HSE06 on r2SCAN geometries (VASP) run on GaAs [#216], Al_Ga at the ISF on the (111) plane, defect charge 0, its bulk site taken as zero (remark: not checked against measurements) finished: E_site at d = 0.4 Å from the fault center (cation-face side, hexagonal layer) = -0.011 eV, E_site (hexagonal stacking, 2.9 Å from the fault midplane toward the anion face) = -0.004 eV
r2SCAN (VASP) run on Ge [#227], vanadium replacing germanium at the intrinsic stacking fault on the (111) plane, defect charge +1, its bulk site taken as zero (remark: not checked against measurements; the charge may not stay on the guest) finished: E_site at d = 0.4 Å from the fault center (hexagonal layer) = -0.036 eV, E_site at d = 2.9 Å from the fault center (hexagonal layer) = -0.014 eV, E_seg (cubic stacking, 3.7 Å from the fault midplane) = -0.037 eV, E_seg (cubic stacking, 10.3 Å from the fault midplane) = -0.002 eV
RPBE on rescaled r2SCAN geometries (VASP) run on Al [#225], Y_Al at the ISF on the (111) plane, with respect to the same site in the bulk (remark: not checked against measurements) finished: E_site at d = 1.2 Å from the fault center (hexagonal layer) = -0.249 eV, E_seg (cubic stacking, 3.5 Å from the fault midplane) = -0.135 eV
r2SCAN (VASP) run on SiC [#186], substitutional V on the Si site at the (6,2) double Shockley stacking fault on the (0001) plane, 4H polytype, Zhdanov notation read towards the Si face, charge state +1, referenced to its bulk cubic site on the lower-energy side of the polar fault (remark: not checked against measurements; uncertain by about 0.01 eV from the potential step across the fault) finished: site energy E_site in cubic (ABC) stacking at a distance of 0.9 Å from the central plane of the fault in the anion-face direction = 0.082 eV, E_site at d = 1.6 Å from the fault center (cation-face side, cubic layer) = 0.144 eV, site energy E_site in cubic (ABC) stacking at a distance of 3.5 Å from the central plane of the fault in the anion-face direction = 0.037 eV, E_site at d = 4.1 Å from the fault center (cation-face side, cubic layer) = 0.208 eV, E_site (hexagonal stacking, 13.5 Å from the fault midplane toward the anion face) = 0.015 eV
r2SCAN (VASP) run on Si [#227], interstitial Cu atom at an intrinsic stacking fault (ISF) on (111), defect charge +1, most favorable bulk site taken as zero (remark: not checked against measurements) finished: site energy at 4.8 Å from the fault center with 6 Si neighbors = 0.057 eV, site energy at 10.7 Å from the fault center with 4 Si neighbors = 0.001 eV, site energy at 11.0 Å from the fault center with 6 Si neighbors = 0.073 eV